| Compound | Symmetry | System | Method | Remark | Total magnetization of the cell [μB] | Maximum spin magnetic moment on a single atom [μB] |
|---|---|---|---|---|---|---|
| NaLaS₂O₈ | P1̄ | Eu-for-La substitution (Eu_La), 1/4 substitution | r²SCAN | - | 6 | 6.122 |
| CaCoF5 | C2/c | neutral F vacancy (site 3 of 3), 28-atom cell | r²SCAN | not the ground state | 15 | 3.141 |